| Crystal | Space group | Theory | Result |
|---|---|---|---|
| monoclinic Rb2AgVBr6 | C2/m | r2SCAN+U+rVV10 | mean Bader charge (Rb) 0.87 e; mean Bader charge (Ag) 0.51 e; mean Bader charge (V) 1.63 e; mean Bader charge (Br) -0.65 e |
| HoPO4 | I41/amd | r²SCAN | mean Bader basin volume (Ho) 12.2 Å³; mean Bader basin volume (P) 2.7 Å³; mean Bader basin volume (O) 13.9 Å³ |